bimolecular gas-phase exchange TaH3Cl2 + BH3 → TaH4Cl + BH2Cl
functional: CCSD(T)//ωB97X-D3(BJ)
remark: not checked against measurements
reaction enthalpy at 298 K: 119.0 kJ/mol

the gas-phase abstraction Zn(C2H5)2 + CH3 → Zn(C2H4)(C2H5) + CH4
functional: PW6B95-D3(BJ)//ωB97X-D3(BJ)
reaction enthalpy at 298 K: -57.5 kJ/mol

gas-phase reaction CH2CCHNH2 → CH2CCNH + H2
functional: CCSD(T)//PBE0-D3(BJ)
remark: not checked against measurements
reaction enthalpy at 298 K: 136.3 kJ/mol

Nb(CH3)3Cl2 + N2H4 → Nb(NH2NH)(CH3)3Cl + HCl (gas-phase protonolysis)
functional: CCSD(T)//ωB97X-D3(BJ)
remark: the same calculation in ωB97M-V missed its lab check on transition metals' reaction enthalpies
reaction enthalpy at 298 K: -1.4 kJ/mol

gas-phase abstraction W((CH3)3CN)2(N(CH3)2)2 + CH3 → W(CH3C(CH2)(CH3)N)((CH3)3CN)(N(CH3)2)2 + CH4
functional: ωB97M-V//ωB97X-D3(BJ)
remark: this method missed its lab check on transition metals' reaction enthalpies
reaction enthalpy at 298 K: -8.3 kJ/mol
Gibbs energy of reaction at 100 °C and 1 bar: -11.2 kJ/mol
Gibbs energy of reaction at 200 °C and 1 bar: -12.0 kJ/mol
Gibbs energy of reaction at 300 °C and 1 bar: -12.7 kJ/mol
Gibbs energy of reaction at 400 °C and 1 bar: -13.3 kJ/mol

abstraction reaction SiH2I2 + CF3 → SiHI2 + CHF3 in the gas phase
functional: PBE0-D3(BJ)//ωB97X-D3(BJ)
reaction enthalpy at 298 K: -80.9 kJ/mol

NbClF4 + HCl → NbCl2F3 + HF (gas-phase protonolysis)
functional: PW6B95-D3(BJ)//ωB97X-D3(BJ)
remark: the same calculation in ωB97M-V missed its lab check on transition metals' reaction enthalpies
reaction enthalpy at 298 K: 24.9 kJ/mol

BBr2OH + H2O → BBr(OH)2 + HBr (gas-phase protonolysis)
functional: PW6B95-D3(BJ)//ωB97X-D3(BJ)
reaction enthalpy at 298 K: -64.1 kJ/mol

gas-phase protolysis MoHCp(CO)3 + HI → MoCpI(CO)3 + H2
functional: PW6B95-D3(BJ)//ωB97X-D3(BJ)
remark: the same calculation in ωB97M-V missed its lab check on transition metals' reaction enthalpies
reaction enthalpy at 298 K: -69.9 kJ/mol

ReCl5 + HN(CH3)2 → Re(N(CH3)2)Cl4 + HCl (protonolysis, gas phase)
functional: ωB97M-V//ωB97X-D3(BJ)
remark: this method missed its lab check on transition metals' reaction enthalpies; strong spin-orbit coupling is left out
reaction enthalpy at 298 K: -64.4 kJ/mol
Gibbs energy of reaction at 100 °C and 1 bar: -59.9 kJ/mol
Gibbs energy of reaction at 200 °C and 1 bar: -58.2 kJ/mol
Gibbs energy of reaction at 300 °C and 1 bar: -56.7 kJ/mol
Gibbs energy of reaction at 400 °C and 1 bar: -55.2 kJ/mol

bimolecular gas-phase exchange VOCl3 + SiH2I2 → VOCl2I + SiH2ClI
functional: PW6B95-D3(BJ)//ωB97X-D3(BJ)
remark: not checked against measurements
reaction enthalpy at 298 K: -13.8 kJ/mol

the gas-phase protolysis Rh(C2H4)2Cp + PH3 → Rh(C2H4)2(PH2) + CpH
functional: PW6B95-D3(BJ)//ωB97X-D3(BJ)
remark: the same calculation in ωB97M-V missed its lab check on transition metals' reaction enthalpies
reaction enthalpy at 298 K: 112.3 kJ/mol

bimolecular gas-phase exchange Zr(CH3)Cl3 + Al(CH3)3 → Zr(CH3)2Cl2 + Al(CH3)2Cl
functional: PW6B95-D3(BJ)//ωB97X-D3(BJ)
remark: not checked against measurements
reaction enthalpy at 298 K: 26.7 kJ/mol

ScCl3 + PH3 → Sc(PH2)Cl2 + HCl (gas-phase protonolysis)
functional: r2SCAN-D4//ωB97X-D3(BJ)
remark: the same calculation in ωB97M-V missed its lab check on transition metals' reaction enthalpies
reaction enthalpy at 298 K: 156.9 kJ/mol

bimolecular gas-phase exchange MoF6 + In(CH3)3 → Mo(CH3)F5 + In(CH3)2F
functional: r2SCAN-D4//ωB97X-D3(BJ)
remark: not checked against measurements
reaction enthalpy at 298 K: 17.3 kJ/mol

gas-phase protolysis Ni(CH2CHCH2)Cp + CH3SH → Ni(CH2CHCH2)(CH3S) + CpH
functional: ωB97M-V//ωB97X-D3(BJ)
remark: this method missed its lab check on transition metals' reaction enthalpies
reaction enthalpy at 298 K: 80.2 kJ/mol
Gibbs energy of reaction at 100 °C and 1 bar: 78.1 kJ/mol
Gibbs energy of reaction at 200 °C and 1 bar: 77.4 kJ/mol
Gibbs energy of reaction at 300 °C and 1 bar: 76.7 kJ/mol
Gibbs energy of reaction at 400 °C and 1 bar: 76.0 kJ/mol